Computed values

1. 4H-SiC, P_Si–Ti_Si center, 4H structure, charge state 0, defect point group C1: PBEsol at r²SCAN's lattice ⟨d(P–C)⟩ over 2 C neighbors of the defect P 1.797 Å